Calculated properties

| Compound | Symmetry | System | Method | Remark | Calculated band gap [eV] |
|---|---|---|---|---|---|
| Br5CaClRe | #1 | - | r2SCAN+rVV10 | not the ground state | 1.5 |
| C3GeNbW | #156 | - | DFT-r2SCAN | - | 0.0 |
| intermetallic TiAg | #51 | - | PBEsol+DMFT | - | 0.0 |
| Al3As4In2Sb | #8 | at the lattice parameters of In2Al3P4Sb | DFT-PBEsol | - | 1.0 |
| lithium lanthanum selenide (LiLaSe2) | #164 | - | DFT (LDA) | - | 1.7 |
| MgCd3SeTe3 | Pmm2 | +1% uniaxial strain along [010] | PBE0-1/3 | - | 2.9 |
| AsRhTe | #29 | - | DFT-PBEsol | - | 0.4 |
| AlGa3P2Sb2 | #5 | -3% biaxial strain parallel to (100) | CAM-B3LYP | - | 4.0 |